Simulation summary

compound & case & method & remark & TS energy relative to separated reactants [eV] & TS energy on the inhibited surface relative to that on the uninhibited surface, each at its best site [eV] \\
\hline
clean W(110) & reaction HfCl4 → HfCl3* + Cl* at a full inhibitor layer of pinacolborane (bound by HBpin → BC6H12O2* + ½ H2; 2.7 per nm²), 1.48 nm² cell & r²SCAN+rVV10 & not checked against measurements; from a constrained structure, not a true saddle; the inhibitors move aside, over an unknown barrier; the top may be a constrained point on the way into the layer & 0.38 & 3.40 \\